{"formula": "Ge₉Si", "sg": "R3m", "case": "+1.5% biaxial strain in the (10-10) plane", "xc": "PET-MAD-S 1.6 (machine-learned potential)", "strain energy [meV/atom]": 4.215, "mean in-plane stress (negative in compression) [GPa]": 1.913}
{"formula": "C", "sg": "Fd3̄m", "case": "+1% biaxial strain in the (111) plane", "xc": "PET-OMat-S (machine-learned potential)", "strain energy [meV/atom]": 4.144, "mean in-plane stress (negative in compression) [GPa]": 11.45}
{"formula": "La₂SSe₂", "sg": "P6̄m2", "case": "+2.4% biaxial strain in the (10-10) plane, other dimensions held", "xc": "DFT (r2SCAN)", "strain energy [meV/atom]": 12.79, "mean in-plane stress (negative in compression) [GPa]": 2.377}
{"formula": "SnS", "case": "nanosheet, +3.2% uniaxial strain along a shortest lattice vector", "xc": "DFT (LDA)", "strain energy [meV/atom]": 3.691, "uniaxial stress (tension positive) [N/m]": 0.938}
{"formula": "ZrSi3O8", "sg": "P-4m2", "case": "-1.5% biaxial strain in the (001) plane", "xc": "PET-OMAD-S+D3(BJ) (machine-learned potential)", "strain energy [meV/atom]": 2.672, "mean in-plane stress (negative in compression) [GPa]": -1.447}
{"formula": "GeSi₃O₈", "sg": "C2", "case": "+1.5% biaxial strain in the (001) plane", "xc": "PET-MAD-S 1.6 (machine-learned potential)", "strain energy [meV/atom]": 1.116, "mean in-plane stress (negative in compression) [GPa]": 0.807}
{"formula": "Mg₃SeTe₂", "sg": "Imm2", "case": "+3% uniaxial strain along [100]", "xc": "DFT (PBEsol)", "strain energy [meV/atom]": 2.903, "uniaxial tensile stress (negative in compression) [GPa]": 1.000}
{"formula": "Co₃PtGeSi₃", "sg": "Pm", "case": "+2.4% biaxial strain in the (001) plane, other dimensions held", "xc": "MACE-MPA-0 (machine-learned potential)", "strain energy [meV/atom]": 17.81, "mean in-plane stress (negative in compression) [GPa]": 8.607}
{"formula": "MgGeNP", "sg": "P3m1", "case": "+2% uniaxial strain along [11-20], other dimensions held", "xc": "PET-OMAD-S+D3(BJ) (machine-learned potential)", "strain energy [meV/atom]": 3.293, "uniaxial tensile stress (negative in compression) [GPa]": 3.218}
{"formula": "HgCd₃Te₄", "sg": "Cm", "case": "+2% biaxial strain in the (100) plane, other dimensions held", "xc": "DFT (PBEsol)", "remark": "doubtful", "strain energy [meV/atom]": 7.237}
{"formula": "Mg3Cd2Zn3O8", "sg": "P3m1", "case": "-3% uniaxial strain along [1-100]", "xc": "MACE-MPA-0 (machine-learned potential)", "strain energy [meV/atom]": 3.679, "uniaxial tensile stress (negative in compression) [GPa]": -2.917}
{"formula": "Cd₂AsCl", "sg": "P3m1", "case": "-1% uniaxial strain along [0001]", "xc": "MACE-MPA-0 (machine-learned potential)", "remark": "doubtful: it relaxed to a cell whose proportions differ from the given one's by over 8%", "strain energy [meV/atom]": 0.162, "uniaxial tensile stress (negative in compression) [GPa]": -0.155}
{"formula": "Mo2SSe3", "case": "sheet, +2.25% biaxial strain in its plane", "xc": "Stillinger-Weber (force field)", "strain energy [meV/atom]": 12.05, "average in-plane stress (tensile positive) [N/m]": 2.643}
{"formula": "alpha-Ga2O3", "sg": "R-3c", "case": "+1% biaxial strain in the (0001) plane", "xc": "PET-OMat-S (machine-learned potential)", "strain energy [meV/atom]": 2.599, "mean in-plane stress (negative in compression) [GPa]": 4.065}
{"formula": "A15 PtTi₃", "case": "-1.5% uniaxial strain along [111]", "xc": "PET-OMat-S (machine-learned potential)", "strain energy [meV/atom]": 1.777, "uniaxial tensile stress (negative in compression) [GPa]": -2.305}
{"formula": "InAl₃", "sg": "I4/mmm", "case": "+1% biaxial strain in the (001) plane", "xc": "DFT (PBEsol)", "remark": "doubtful: the k-mesh, or the interpolation on it, may be too coarse", "strain energy [meV/atom]": 0.786, "mean in-plane stress (negative in compression) [GPa]": 0.356}